Within r²SCAN, a (001)-oriented surface of Mg₃Ta₂O₈ [C2/c] (outermost layer half a layer of Mg, subsurface 2 O) is found to have an occupied surface-state energy relative to the VBM of 0.56 eV and a mean of the two principal surface stresses (tension positive) of 1.1 N/m.
A (010)-oriented surface of MnSiN₂ [Pna2₁] (outermost layer N, subsurface MnSi) was studied in r²SCAN, where its occupied surface-state energy relative to the VBM equals 0.19 eV, its unoccupied surface-state depth (Ec − Ess) equals 0.49 eV and its mean of the two principal surface stresses (tension positive) equals -0.4 N/m.
A (010)-oriented surface of YRhO₃ [Pnma] (outermost layer half a layer of Rh, subsurface O) was studied in r²SCAN, where its occupied surface-state energy relative to the VBM equals 0.13 eV, its unoccupied surface-state depth (Ec − Ess) equals 0.32 eV and its mean of the two principal surface stresses (tension positive) equals 0.4 N/m.
The (111) surface of AlVW2O8 [P2/c] (ending in 2 O over 2 O and 2 O) was studied in r2SCAN+U, where its occupied surface-state energy relative to the VBM equals 0.60 eV and its mean of the two principal surface stresses (tension positive) equals 1.7 N/m.
A (111)-oriented surface of HfS₂ [Fd-3m] (outermost layer half a layer of Hf, subsurface 4 S) was studied in r²SCAN, where its occupied surface-state energy relative to the VBM equals 0.17 eV and its mean of the two principal surface stresses (tension positive) equals -0.4 N/m.
The (11-20) surface of La3AgSiS7 [P63] (ending in half a plane of Ag2Si2S2 over S) was studied in r²SCAN, where its occupied surface-state energy relative to the VBM equals 0.39 eV and its mean of the two principal surface stresses (tension positive) equals 0.5 N/m.
Within r²SCAN, a (101)-oriented surface of ZnMo₂O₇ [P2₁] (outermost layer O, subsurface O and Mo) is found to have an occupied surface-state energy relative to the VBM of 0.26 eV and a mean of the two principal surface stresses (tension positive) of 0.1 N/m.
Within r²SCAN, a (10-11)-oriented surface of Ba₂Zr₇O₁₆ [R-3] (outermost layer Zr, subsurface O) is found to have an occupied surface-state energy relative to the VBM of 0.24 eV, an unoccupied surface-state depth (Ec − Ess) of 0.77 eV and a mean of the two principal surface stresses (tension positive) of -0.2 N/m.
A (101)-oriented surface of YVO₄ [I4₁/amd] (outermost layer Y, subsurface 2 O) was studied in r²SCAN, where its occupied surface-state energy relative to the VBM equals 0.22 eV and its mean of the two principal surface stresses (tension positive) equals 0.0 N/m.
Within r2SCAN+rVV10, a (100)-oriented surface of C₃H₄KN₇O [P2₁] (outermost layer half a layer of N, subsurface N, K, half a layer of N and N) is found to have an occupied surface-state energy relative to the VBM of 0.12 eV and a mean of the two principal surface stresses (tension positive) of 0.1 N/m.
A (100)-oriented surface of orthorhombic DyAlO₃ (outermost layer 2 O, subsurface Dy) was studied in r²SCAN (remark: 4f levels left out), where its occupied surface-state energy relative to the VBM equals 0.53 eV, its unoccupied surface-state depth (Ec − Ess) equals 1.78 eV and its mean of the two principal surface stresses (tension positive) equals 1.6 N/m.
Within r²SCAN, a (01-12)-oriented surface of α-B₆O (outermost layer B, subsurface 2 B) is found to have an occupied surface-state energy relative to the VBM of 0.29 eV and a mean of the two principal surface stresses (tension positive) of -1.8 N/m.
Within r2SCAN+rVV10, the (100) surface of BaSrMnSe3 [Pnma] (ending in Ba over Se) is found to have an occupied surface-state energy relative to the VBM of 0.14 eV and a mean of the two principal surface stresses (tension positive) of 0.1 N/m.
A (21-30)-oriented surface of 6H-ZnS (outermost layer half a layer of ZnS, subsurface ZnS) was studied in r²SCAN, where its occupied surface-state energy relative to the VBM equals 0.19 eV and its mean of the two principal surface stresses (tension positive) equals 0.1 N/m.
Within r²SCAN, a (100)-oriented surface of Ba₂Cu₂Cd₂S₅ [C2/m] (outermost layer Ba, subsurface S) is found to have an occupied surface-state energy relative to the VBM of 0.15 eV and a mean of the two principal surface stresses (tension positive) of 0.7 N/m.
Within r²SCAN, a (10-10)-oriented surface of Nd(ClO₄)₃ [P6₃/m] (outermost layer half a layer of O, subsurface half a layer of O and Cl) (remark: 4f levels left out) is found to have an occupied surface-state energy relative to the VBM of 0.44 eV, an unoccupied surface-state depth (Ec − Ess) of 0.24 eV and a mean of the two principal surface stresses (tension positive) of 0.5 N/m.
A (100)-oriented surface of AlVSbO₆ [P4₂nm] (outermost layer 3 O, subsurface AlVSb) was studied in r2SCAN+U, where its occupied surface-state energy relative to the VBM equals 0.95 eV and its mean of the two principal surface stresses (tension positive) equals 1.5 N/m.
Within r2SCAN+rVV10, the (010) surface of KCaBr3 [Pnma] (ending in half a plane of KBr over Br) is found to have an occupied surface-state energy relative to the VBM of 0.61 eV, an unoccupied surface-state depth (Ec − Ess) of 0.14 eV and a mean of the two principal surface stresses (tension positive) of 0.1 N/m.
Within r²SCAN, a (001)-oriented surface of BaSO₄ [Pnma] (outermost layer O, subsurface O and Ba) is found to have an occupied surface-state energy relative to the VBM of 0.31 eV, an unoccupied surface-state depth (Ec − Ess) of 0.52 eV and a mean of the two principal surface stresses (tension positive) of 0.8 N/m.
A (100)-oriented surface of Sr₂Ta₂O₇ [Cmcm] (outermost layer Sr₂Ta₂O₇, subsurface Sr₂Ta₂O₇) was studied in r²SCAN, where its occupied surface-state energy relative to the VBM equals 0.76 eV, its unoccupied surface-state depth (Ec − Ess) equals 0.79 eV and its mean of the two principal surface stresses (tension positive) equals 1.5 N/m.
A (10-1)-oriented surface of BaSiO₃ [C2/c] (outermost layer O, subsurface Ba) was studied in r²SCAN, where its occupied surface-state energy relative to the VBM equals 0.62 eV and its mean of the two principal surface stresses (tension positive) equals 0.5 N/m.
Within r²SCAN, the (110) surface of K4Mo2O6S2·3H2O [C2/c] (ending in H over O) is found to have an occupied surface-state energy relative to the VBM of 0.52 eV, an unoccupied surface-state depth (Ec − Ess) of 0.19 eV and a mean of the two principal surface stresses (tension positive) of -0.1 N/m.
Within r²SCAN, a (110)-oriented surface of wolframite-type MgMoO₄ (outermost layer 2 O, subsurface MgMo) is found to have an occupied surface-state energy relative to the VBM of 0.62 eV and a mean of the two principal surface stresses (tension positive) of -0.6 N/m.
Within r²SCAN, a (110)-oriented surface of α-Mg₂SiO₄ (outermost layer 2 O, subsurface SiO) is found to have an occupied surface-state energy relative to the VBM of 2.14 eV, an unoccupied surface-state depth (Ec − Ess) of 1.50 eV and a mean of the two principal surface stresses (tension positive) of -0.5 N/m.